With r²SCAN on HSE06 geometries, we obtain for the (Si(Y)–V(O)) defect complex in cubic yttria (charge 0, spin 1/2, on the Y site with 6 O at a mean 2.28 Å, about C1 symmetry, nucleus: Y with 5 O at 2.17 to 2.33 Å, 3.95 Å from the atom with the most spin) (remark: this charge is never the stable one; the isotropic part lacks core polarization) an A_iso(⁸⁹Y) of -22.5 MHz and an axial component b of the ⁸⁹Y hyperfine tensor (where A∥ = a + 2b) of -2.70 MHz.